DFT results

[PBEsol] Ru4Co(0001) surface (R-3m), 10.6 Å thick layer: vacuum work function = 5.00 eV
[HSE06] Mg2Pd3Si (R-3m), neutral Pd-on-Si antisite defect, calculated in a cell of 24 atoms: DOS near E_F (about ±0.4 eV) = 0.273 states/eV per atom
[r2SCAN] MgSc2Sn (P4/mmm), Al substituting for Sn, 1 in 8: unit-cell edge length a = 4.528 angstrom, lattice constant c = 4.304 angstrom, average bond length at the dopant site (12 nearest neighbors) = 3.107 angstrom, ΔV/V (per-atom volumes) = -0.587 %
[HSE06] Ba2La4Sb3O2(101) surface (I4/mmm), 4.8 Å thick layer: calculated band gap E_g = 0.00 eV